{"formula": "Ru (ruthenium)", "sg": "#194", "case": "Ar randomly substituted for Ru, c = 6.2/100 per lattice site", "xc": "GGA-PBEsol", "shortest Ar–Ar distance [Å]": 2.57, "shortest Ar–Ru distance [Å]": 2.43, "shortest Ru–Ru distance [Å]": 2.36}